BeMg3TeS3 (space group R3m) / PET-MAD-S 1.6 (machine-learned potential) (remark: without LO-TO splitting) / top optical phonon 465 cm⁻¹
GeAs2Te4 (space group R-3m), -1.2% biaxial strain in the (0001) plane / r2SCAN+rVV10 (remark: without LO-TO splitting) / top optical phonon 205 cm⁻¹
ScAlO3 (space group P21/m) / PET-OMAD-S (machine-learned potential) (remark: without LO-TO splitting) / top optical phonon 784 cm⁻¹
Hf5Mg (space group P4/mmm) / r2SCAN (remark: without LO-TO splitting) / top optical phonon 227 cm⁻¹